First-principles data

RuRh2Al3 [P-3m1]
functional: RPA@r²SCAN
formation energy: -1.00 eV per atom